Computed values

Calculations on rhombohedral Al<sub>4</sub>PAs<sub>2</sub>Sb (R3m, No. 160) with MACE-MPA-0 (machine-learned potential) yield a bulk modulus of 76 GPa. With PET-MAD-S 1.6 (machine-learned potential), we obtain for cubic La<sub>4</sub>Ag<sub>8</sub>MgIn<sub>3</sub> (Pm-3m, No. 221) a bulk modulus of 63 GPa. With MACE-MPA-0 (machine-learned potential), we obtain for monoclinic CaCdC<sub>2</sub>O<sub>6</sub> (P2<sub>1</sub>/c, No. 14) a bulk modulus of 75 GPa. Calculations on orthorhombic RbK2B2Ta3O12 (Amm2, no. 38) with SevenNet-l3i5+D3(BJ) (machine-learned potential) yield a bulk modulus of 155 GPa. With PBEsol, we obtain for Si3GeSn2 (Imm2) a bulk modulus of 67 GPa. Calculations on RbCdBr3 (Pm-3m) with rev-vdW-DF2 yield a bulk modulus of 28 GPa. With PBE+D3, we obtain for AlGaH6 (Imma) a bulk modulus of 33 GPa. Calculations on Si3Ge (Fmm2) with r²SCAN yield a bulk modulus of 83 GPa. Calculations on trigonal ordered Ge<sub>1.5</sub>Si<sub>1.5</sub>N<sub>4</sub> (P31c, No. 159) with PBE yield a bulk modulus of 191 GPa. With PBE+D3(BJ), we obtain for LaAsI6 (R3) a bulk modulus of 12 GPa. Calculations on tetragonal In<sub>2</sub>Te<sub>5</sub> (I4/m, No. 87) with PBEsol yield a bulk modulus of 20 GPa. With PET-OMat-S (machine-learned potential), we obtain for Al4In2As5P (Cm) a bulk modulus of 63 GPa. Calculations on chalcopyrite In<sub>0.5</sub>Ga<sub>0.5</sub>Sb with PBEsol yield a bulk modulus of 47 GPa. With SevenNet-l3i5 (machine-learned potential), we obtain for MgZnCd4O6 (Cm) a bulk modulus of 103 GPa. With SevenNet-0 (machine-learned potential), we obtain for monoclinic VMo<sub>2</sub>GeSi<sub>5</sub> (Cm, No. 8) a bulk modulus of 188 GPa. With PBE, we obtain for GdRuPdSi2 (I-4m2) a bulk modulus of 143 GPa. With MACE-MPA-0 (machine-learned potential), we obtain for trigonal TaNbCN (P3m1, No. 156) a bulk modulus of 288 GPa. Calculations on rhombohedral IrCo<sub>3</sub>Si<sub>4</sub> (R3, No. 146) with r2SCAN+rVV10 yield a bulk modulus of 255 GPa. With r²SCAN, we obtain for Sn3PbSe4 (Pm-3m) a bulk modulus of 54 GPa. With PBEsol, we obtain for ScInN2 (P3m1) a bulk modulus of 139 GPa. With SevenNet-0 (machine-learned potential), we obtain for rhombohedral InAlO<sub>3</sub> (R3c, No. 161) a bulk modulus of 161 GPa. With PET-MAD-S 1.6 (machine-learned potential), we obtain for monoclinic Ba<sub>2</sub>MgInSiGe (Cm, No. 8) a bulk modulus of 39 GPa. With PET-MAD-S 1.6 (machine-learned potential), we obtain for InAl7N4P4 (Cm) a bulk modulus of 125 GPa. Calculations on monoclinic HfZr<sub>2</sub>In<sub>3</sub>C<sub>6</sub> (Pm, No. 6) with PET-OMAD-S (machine-learned potential) yield a bulk modulus of 173 GPa.